Calculated properties

| formula | space group | theory | remark | excess enthalpy over a mechanical mixture of Immm Ta6Mo5Co and Immm Ta6W5Co [meV/atom] |
|---|---|---|---|---|
| Ta6Mo3W2Co | Immm, orthorhombic | optB88-vdW | doubtful: it includes the strain energy of another functional's geometry | 3.605 |